Calculated properties

Task: estimate the r²SCAN+rVV10 result for Pbam PbZrO3(001) on C2/m Ga2O3(100).
Answer: separation work 1.74 J/m^2, shortest distance across the interface 1.94 angstrom and interface dipole potential -1.13 eV

Task: estimate the r²SCAN result for GaN covered by amorphous B2Si2O7 (remark: a learned potential made the glass).
Answer: mass density of the insulator 1.89 g/cc and ε_inf (insulator) 2.02

Q: What does r²SCAN+rVV10 give for a ZnP2 (001) (P4_32_12)/GeAsSe (001) (Pnna) junction?
A: The separation work is 0.355 J/m^2, the shortest distance across the interface is 3.17 angstrom and the interface dipole potential is 0.0419 eV.

Q: What does r²SCAN give for the (110) surface of Lu2HfTi3Ga3N3 (Cm)?
A: The surface energy γ is 1.9 J/m^2.

Task: estimate the r²SCAN+rVV10 result for Fm-3m NaF(100) on P-4m2 InGaP2(112) [zincblende (110)].
Answer: separation work 0.277 J/m^2, shortest distance across the interface 2.02 angstrom and interface dipole potential -1.69 eV

Task: estimate the r²SCAN+rVV10 result for F-43m CdS(100) on Pm-3m KMnF3(100).
Answer: separation work 0.730 J/m^2, shortest distance across the interface 2.31 angstrom and interface dipole potential 0.691 eV

Task: estimate the r²SCAN+rVV10 with HSE06 band edges result for Fm-3m Na2S(111) on I-42d AgGaS2(110).
Answer: valence band step from AgGaS2 to Na2S -0.554 eV and conduction band step from AgGaS2 to Na2S 0.761 eV

Task: estimate the r²SCAN+rVV10 with HSE06 band edges result for LiF (100) (Fm-3m)/SrO (100) (Fm-3m).
Answer: valence band step from SrO to LiF -3.61 eV and conduction band step from SrO to LiF 3.46 eV

Task: estimate the r²SCAN result for TiV (Pm-3m).
Answer: magnetization M 0.0 μB per atom

Q: What does r²SCAN+rVV10 give for an Ir (110) (Fm-3m)/NbN (10-10) (P-6m2) junction?
A: The separation work is 3.26 J/m^2, the shortest distance across the interface is 2.01 angstrom and the work function difference (Ir minus NbN) is -0.390 eV.

Q: What does r²SCAN+rVV10 with HSE06 band edges give for Fm-3m Ag(111) on R-3c Ga2O3(0001) (remark: this method failed a lab check: a barrier's change between two metals on one substrate)?
A: The n-SBH is 1.75 eV and the p-SBH is 2.88 eV.

Task: estimate the r²SCAN+rVV10 with HSE06 band edges result for a TaN (10-10) (P-6m2) contact to MgO (100) (Fm-3m) (remark: this method failed a lab check: a barrier's change between two metals on one substrate).
Answer: n-SBH 3.71 eV and p-SBH 2.98 eV

Task: estimate the r²SCAN+rVV10 with HSE06 band edges result for MgCl2 (0001) (P-3m1)/Cu3TaS4 (110) (P-43m).
Answer: valence band step from Cu3TaS4 to MgCl2 -4.33 eV and conduction band step from Cu3TaS4 to MgCl2 -0.176 eV

Task: estimate the r²SCAN+rVV10 result for Ir (001) on MgF2 (110) (rutile type).
Answer: metal–substrate distance 2.22 angstrom

Q: What does r²SCAN+rVV10 give for a Rh2P (100) (Fm-3m)/MgO (100) (Fm-3m) junction?
A: The shortest distance across the interface is 2.28 angstrom and the interface dipole potential is 1.80 eV.

Task: estimate the r²SCAN with HSE06 band edges result for the Al/GaP (001) interface (remark: this method failed a lab check: a barrier's change between two contacts on one III–V crystal; this method failed a lab check: a barrier's change between two nitrides or other such compounds on Si or Ge).
Answer: n-SBH 1.29 eV and p-SBH 0.940 eV
In experiments on Al on GaP, the Schottky barrier for electrons is 1.05 eV (300 K, n-type) and the Schottky barrier for holes is 1.17 eV (interface Fermi level relative to valence band maximum).

Task: estimate the r²SCAN+rVV10 result for a Ru (10-10) (P6_3/mmc)/BaO2 (001) (I4/mmm) junction (remark: this method failed a lab check: work of separation).
Answer: separation work 2.77 J/m^2

Q: What does r²SCAN+rVV10 with HSE06 band edges give for an Y3Ge4 (001) (Cmcm) contact to Li2S (111) (Fm-3m) (remark: this method failed a lab check: a barrier's change between two metals on one substrate)?
A: The n-SBH is 1.06 eV and the p-SBH is 3.27 eV.

Task: estimate the r²SCAN+rVV10 with HSE06 band edges result for Ni(001) on SnO2(110) (rutile structure).
Answer: n-SBH -0.0196 eV

Task: estimate the r²SCAN+rVV10 result for a Pt (100) (Fm-3m)/RuAl (100) (Pm-3m) junction, fit 4.
Answer: separation work 4.82 J/m^2, shortest distance across the interface 2.45 angstrom and work function difference (Pt minus RuAl) 1.26 eV

Task: estimate the r²SCAN+rVV10 with HSE06 band edges result for CsPbBr3 (100) (Pm-3m)/Si (100) (Fd-3m).
Answer: valence band step from Si to CsPbBr3 -0.264 eV and conduction band step from Si to CsPbBr3 -0.357 eV

Q: What does r²SCAN give for CoNi (Pbcm)?
A: The crystal density is 9.23 g/cc, the decomposition energy (negative if stable) is 28 meV per atom, the cohesive energy per atom is 4.69 eV/atom and the density of states at the Fermi level is 0.92 per eV per atom.

Task: estimate the r²SCAN+rVV10 result for P63/mmc Co(0001) on Fddd TiGe2(001).
Answer: separation work 3.91 J/m^2, shortest distance across the interface 2.33 angstrom and work function difference (Co minus TiGe2) 1.11 eV

Task: estimate the r²SCAN+rVV10 result for a ZrPtGe (100) (Pnma)/LiF (100) (Fm-3m) junction (remark: this method failed a lab check: work of separation).
Answer: separation work 0.729 J/m^2

Task: estimate the r²SCAN+rVV10 result for a RbCl (100) (Fm-3m)/Si2CN4 (100) (Aea2) junction.
Answer: separation work 0.437 J/m^2, shortest distance across the interface 2.17 angstrom and interface dipole potential -0.949 eV

Q: What does r²SCAN+rVV10 with HSE06 band edges give for GaSe (0001) (P-6m2)/CaI2 (0001) (P-3m1)?
A: The valence band step from CaI2 to GaSe is 1.43 eV and the conduction band step from CaI2 to GaSe is -1.07 eV.

Q: What does r²SCAN+rVV10 give for monolayer α-In2Se3 (octahedral In down) on Cu(100) (remark: the sheet didn't stay whole)?
A: The energy per unit area to separate the interface into unrelaxed slabs is 1.62 J/m^2, the interlayer spacing at the contact is 2.07 angstrom, the work function Φ of the contact is 4.66 eV and the ΔE_vac on adding the sheet is -0.719 eV.

Q: What does r²SCAN give for Y3NiAl3Si2 (P-62m)?
A: The magnetization M is 0.0 μB per atom.

Q: What does r²SCAN+rVV10 give for a TiN (100) (Fm-3m)/BaO (100) (Fm-3m) junction (remark: this method failed a lab check: work of separation)?
A: The separation work is 0.733 J/m^2.

Task: estimate the r²SCAN+rVV10 result for an Y2SiO5 (10-1) (C2/c)/Lu2SiO5 (10-1) (C2/c) junction, fit 2.
Answer: separation work 2.71 J/m^2, shortest distance across the interface 2.14 angstrom and interface dipole potential -0.382 eV

Task: estimate the HSE06 with spin–orbit coupling result for the ZnSe/MgS heterojunction on a (110) GaAs substrate.
Answer: conduction band step from ZnSe to MgS 0.597 eV, valence band step from MgS to ZnSe 1.62 eV, calculated Eg(ZnSe) 2.32 eV and calculated Eg(MgS) 4.53 eV

Q: What does r²SCAN+rVV10 give for a V3B2 (100) (P4/mbm)/BaSb2O6 (11-20) (P-31m) junction (remark: this method failed a lab check: work of separation)?
A: The separation work is 4.05 J/m^2.